{"compound": "Na3Cu26", "space_group": "P2_1/m, No. 11", "method": "r2SCAN+rVV10", "percentage area of the main crystallographic form in the equilibrium habit [%]": 67, "weighted surface energy of the Wulff shape [J/m2]": 0.76}
{"compound": "GaTa2Te2", "space_group": "C2/m, No. 12", "method": "DFT (r2SCAN)", "percentage area of the main crystallographic form in the equilibrium habit [%]": 49, "Wulff shape flatness": 1.61, "elongation of the equilibrium crystal habit": 9.9, "formation energy ΔEf for a 5 nm crystallite [eV atom⁻¹]": -0.292}
{"compound": "Cu2Si2O5", "space_group": "I422, No. 97", "method": "r2SCAN+U+rVV10", "percentage area of the main crystallographic form in the equilibrium habit [%]": 65, "elongation of the equilibrium crystal habit": 1}
{"compound": "KNaZnB2O5", "space_group": "P-1, No. 2", "method": "DFT (r2SCAN)", "percentage area of the main crystallographic form in the equilibrium habit [%]": 41, "Wulff shape flatness": 1.29, "elongation of the equilibrium crystal habit": 2.16, "sphericity Ψ of the equilibrium particle shape": 0.78}
{"compound": "Ta4Ga2C3", "space_group": "P-3m1", "method": "DFT (r2SCAN)", "percentage area of the main crystallographic form in the equilibrium habit [%]": 43, "elongation of the equilibrium crystal habit": 1, "sphericity Ψ of the equilibrium particle shape": 0.86}
{"compound": "Rb2In3Re5O20", "space_group": "C2, No. 5", "method": "DFT (r2SCAN)", "percentage area of the main crystallographic form in the equilibrium habit [%]": 34, "Wulff shape flatness": 1.03}
{"compound": "CsGa3Te4", "space_group": "P2/m, No. 10", "method": "r2SCAN+rVV10", "percentage area of the main crystallographic form in the equilibrium habit [%]": 38, "Wulff shape flatness": 1.3}
{"compound": "Bi2Cu4O5", "space_group": "C2, No. 5", "method": "DFT (r2SCAN)", "remark": "with most of the surface rearranged", "percentage area of the main crystallographic form in the equilibrium habit [%]": 24, "Wulff shape flatness": 1.07}
{"compound": "La13Nd6O28", "space_group": "P-3m1, No. 164", "method": "DFT (r2SCAN)", "percentage area of the main crystallographic form in the equilibrium habit [%]": 53, "elongation of the equilibrium crystal habit": 1}
{"compound": "Ti4C3Bi", "space_group": "P6_3/mmc, No. 194", "method": "DFT (r2SCAN)", "percentage area of the main crystallographic form in the equilibrium habit [%]": 67, "elongation of the equilibrium crystal habit": 1}
{"compound": "HgTi2OTe2", "space_group": "P4/mmm", "method": "DFT (r2SCAN)", "percentage area of the main crystallographic form in the equilibrium habit [%]": 75, "Wulff shape flatness": 6.75, "elongation of the equilibrium crystal habit": 1, "formation energy ΔEf for a 5 nm crystallite [eV atom⁻¹]": -1.299}
{"compound": "TiWSiO7", "space_group": "P2_1, No. 4", "method": "DFT (r2SCAN)", "percentage area of the main crystallographic form in the equilibrium habit [%]": 82}
{"compound": "CsSi3P2", "space_group": "Cmc2_1, No. 36", "method": "r2SCAN+rVV10", "percentage area of the main crystallographic form in the equilibrium habit [%]": 61, "elongation of the equilibrium crystal habit": 1.04, "formation energy ΔEf for a 5 nm crystallite [eV atom⁻¹]": -0.199}
{"compound": "Ni7Pd2", "space_group": "Immm, No. 71", "method": "DFT (r2SCAN)", "remark": "75% if the elements aren't told apart", "percentage area of the main crystallographic form in the equilibrium habit [%]": 45}
{"compound": "RbHf8Nb3N12", "space_group": "P-6m2, No. 187", "method": "DFT (r2SCAN)", "percentage area of the main crystallographic form in the equilibrium habit [%]": 83, "elongation of the equilibrium crystal habit": 1, "sphericity Ψ of the equilibrium particle shape": 0.45}
{"compound": "Ba11Ga9C60", "space_group": "Cm, No. 8", "method": "r2SCAN+rVV10", "percentage area of the main crystallographic form in the equilibrium habit [%]": 83, "weighted surface energy of the Wulff shape [J/m2]": 0.59}
{"compound": "Cs3SeS4", "space_group": "P-1, No. 2", "method": "r2SCAN+rVV10", "remark": "with most of the surface rearranged", "percentage area of the main crystallographic form in the equilibrium habit [%]": 29, "Wulff shape flatness": 1.16}
{"compound": "V5O9", "space_group": "C2/m, No. 12", "method": "DFT (r2SCAN)", "percentage area of the main crystallographic form in the equilibrium habit [%]": 28, "elongation of the equilibrium crystal habit": 1.02, "formation energy ΔEf for a 5 nm crystallite [eV atom⁻¹]": -2.460}
{"compound": "CsCu3Co4Mn2O12", "space_group": "P-1, No. 2", "method": "r2SCAN+U", "percentage area of the main crystallographic form in the equilibrium habit [%]": 61, "weighted surface energy of the Wulff shape [J/m2]": 0.72}
{"compound": "RbSc21Se30", "space_group": "C2/m", "method": "DFT (r2SCAN)", "percentage area of the main crystallographic form in the equilibrium habit [%]": 77, "Wulff shape flatness": 6.65, "elongation of the equilibrium crystal habit": 1, "formation energy ΔEf for a 5 nm crystallite [eV atom⁻¹]": -1.867}
{"compound": "Hf12GaC9Bi6", "space_group": "P-31m, No. 162", "method": "DFT (r2SCAN)", "percentage area of the main crystallographic form in the equilibrium habit [%]": 87, "Wulff shape flatness": 13.36, "elongation of the equilibrium crystal habit": 1}
{"compound": "Tl2BiO(BO3)", "space_group": "P-1, No. 2", "method": "DFT (r2SCAN)", "percentage area of the main crystallographic form in the equilibrium habit [%]": 65, "Wulff shape flatness": 4.65, "elongation of the equilibrium crystal habit": 1.25, "formation energy ΔEf for a 5 nm crystallite [eV atom⁻¹]": -1.466}
{"compound": "Sc4AsS3", "space_group": "I4/mmm, No. 139", "method": "r2SCAN+rVV10", "remark": "100% if the elements aren't told apart", "percentage area of the main crystallographic form in the equilibrium habit [%]": 66}
{"compound": "CsTa35Nb20Bi10", "space_group": "P4/m, No. 83", "method": "DFT (r2SCAN)", "percentage area of the main crystallographic form in the equilibrium habit [%]": 90, "Wulff shape flatness": 15.83, "elongation of the equilibrium crystal habit": 1}